## the gas-phase dissociative electron attachment e⁻ + HOCO → CO + OH⁻, parent molecule: hydroxyformyl radical
CCSD(T)//ωB97X-D3(BJ) results
remark: not checked against measurements
thermochemical threshold energy at 0 K: -0.83 eV

## an isolated pair of neutral Sb and Te atoms, lowest electronic state found, positive if the Te end is positive
scalar-relativistic r²SCAN results
dipole moment (0.35 Å apart): 0.10 D
dipole moment (0.4 Å apart): 2.31 D
dipole moment (0.45 Å apart): 0.35 D
dipole moment (0.5 Å apart): 0.28 D
dipole moment (0.6 Å apart): -0.04 D
dipole moment (0.7 Å apart): 0.21 D